Calculated properties

We ran PBEsol on a W dopant on a Pt site in cubic Ti3Pt (space group Pm-3n) (1 in every 8 substituted) and found that its density of states within about 0.4 eV of the Fermi level is 1.253 states/eV per atom.
We ran HSE06 on the (11-20) surface of Mn2ZnC (space group R3m) (4.2 Å film) and found that its computed band gap is 0.00 eV.
When a neutral O vacancy (next to 5 Ba and 1 La) in Ba3LaO4 (space group C2/m) (32-atom cell, from the pure elements) is calculated with r2SCAN, the formation energy is 6.73 eV.
We ran mBEEF on a (0 0 1) slab of tetragonal ScMnSi (space group P4/nmm) (13.3 Å thick film) and found that its net magnetic moment is 0.73 μB/atom.
When hexagonal ZrOs3B2 (space group P6/mmm) is calculated with MACE-MPA-0 (machine-learned potential), the elastic constant C44 is 138.2 GPa, the highest zone-centre vibration of the computed cell is 705.0 cm⁻¹, the Poisson's ratio (Hill average) is 0.333, the longitudinal speed of sound in a polycrystal is 5.202 km/s, the transverse speed of sound in a polycrystal is 2.602 km/s and the elastic Debye temperature is 369.9 K.
We ran LAK on rhombohedral Zr2VCo3 (space group R-3m) and found that its density of states within about 0.4 eV of the Fermi level is 0.807 states/eV per atom.
We ran r2SCAN on triclinic La3In3Ga (space group P-1) and found that its lattice constant a is 4.622 Å, its lattice constant b is 6.442 Å and its lattice constant c is 15.23 Å.
When a freestanding sheet of orthorhombic ScPoBr (space group Pmmn) (2-layer stack) is calculated with HSEsol, the electron affinity is 4.21 eV.
We ran r2SCAN on Ir substituting for Os in UOs3B2 (space group P6/mmm) (11.1% Ir) and found that its density of states within about 0.4 eV of the Fermi level is 0.565 states/eV per atom, its spin polarisation near the Fermi level is 33.36 %, its net spin moment of the cell is 3.709 μB and its largest spin moment on one atom is 1.796 μB.
We ran PBEsol on the (010) surface of NbVO5 (space group P21/m) (7.4 Å film) and found that its electron affinity is 5.02 eV.
We ran optB88-vdW on a neutral native Nb interstitial in triclinic Nb2MoSe6 (space group P-1) (vs. pure elements, 36 atoms/cell) (remark: doubtful: it includes the strain energy of another functional's geometry) and found that its formation energy is 0.53 eV.
We ran MACE-MPA-0 (machine-learned potential) on the neutral Cu vacancy (site 1 of 3) in rhombohedral Ag4Cu3 (space group R3m) (Ag-rich environment, 28 atoms per supercell) and found that its formation energy is 0.80 eV.
When orthorhombic Sc3InTi2Zn2N2 (space group Fmmm) is calculated with r2SCAN, the mean distance from In to its 2 nearest neighbours is 2.370 Å.
When a neutral P vacancy in SrAl2P2 (space group P63/mmc) (40-atom cell, from the pure elements) is calculated with PET-OMat-S (machine-learned potential), the formation energy is 3.35 eV.
When a Mo dopant on a vanadium site in orthorhombic VPd4Cu3 (space group Pmma) (1 in every 4 substituted) is calculated with PBEsol (remark: doubtful), the net spin moment of the cell is 0.384 μB.
We ran r²SCAN+D3(BJ)+SOC on a (1 0 1) slab of tetragonal La2Au2Al (space group P4/mbm) (10.8 Å thick film) and found that its density of states within about 0.2 eV of the Fermi level is 0.658 states/eV per atom.